Simulation summary

In2PdIr in P4/mmm, no. 123 by r2SCAN+rVV10 -> G-modulus 62 GPa, E-modulus 167 GPa
Ag3LiSi2O6 in Pc, no. 7 by r2SCAN+rVV10 -> G-modulus 23 GPa, E-modulus 62 GPa
alpha-P3N5 in C2/c, no. 15 by r²SCAN -> G-modulus 93 GPa, E-modulus 231 GPa
GaZnAsS in Pmm2, no. 25 by r²SCAN -> G-modulus 40 GPa, E-modulus 100 GPa